r2SCAN+D3(BJ)-ATM gives Cu substituting for Cd in CdZn3O4 [Pmn21] (1 in 4) a net spin moment of the cell of 1 μB and a largest spin moment on one atom of 0.661 μB.
DFT-PBEsol predicts that an antimony-on-platinum substitution in tetragonal Pt₂AgSe₄ [#141] (substituted fraction x = 1/8) has a substitution energy of 0.9 eV.
r2SCAN+rVV10 gives monoclinic ordered W₀.₂₅Mo₀.₇₅Se₁.₅Te₀.₅ [#6] a lattice constant a of 5.811 Å, a lattice constant b of 3.361 Å and a lattice constant c of 13.52 Å.
hybrid DFT (HSE06) gives a triclinic LaCoN₃(100) slab [#2] (thickness t = 12.1 Å) a theoretical band gap of 1.6 eV.
hybrid DFT (HSE06) predicts that a bismuth-on-tin substitution in monoclinic Sc₃SnO [#12] (substituted fraction x = 1/6) has a density of states within about 0.4 eV of the Fermi level of 0.477 states/eV per atom.
DFT (r2SCAN) predicts that a neutral silicon monovacancy in orthorhombic TiSi (titanium monosilicide) [#65] (supercell of 32 atoms) has a mean outward shift of the defect site's first shell of neighbours of -0.013 Å and a largest shift of a host atom of 0.058 Å.
hybrid DFT (HSE06) gives a molybdenum-on-vanadium substitution in tetragonal Ti₄VN₄ [#87] (substituted fraction x = 1/4) (remark: doubtful: it includes the strain energy of another functional's geometry) a substitution energy of 0.9 eV.
DFT (r2SCAN) gives monoclinic SnGe₅Si₅C [#8] a mean distance from Sn to its nearest neighbour of 2.512 Å and a mean distance from Ge to its nearest neighbour of 2.226 Å.